DFT results

According to r²SCAN+rVV10, a surface Ru atom (bonded to 6 Al and 4 Ru, and to 3 C of the adsorbate; 0.3 Å above the adsorbate-free surface's top heavy atom) beside reacted thiophene (rearranged) on pristine RuAl (110) facet (surface coverage 1.00 nm⁻²) (remark: other products may be lower) has a minimum Ru–Al bond length of 2.52 Å, a max. Ru-Al bond distance of 2.81 Å, a d_min(Ru–Ru) of 2.93 Å, a maximum bond distance r_max(Ru–Ru) of 3.22 Å, a shortest Ru(surface)–C(adsorbate) bond length of 2.14 Å and a largest Ru(surface)–C(adsorbate) bond distance of 2.42 Å.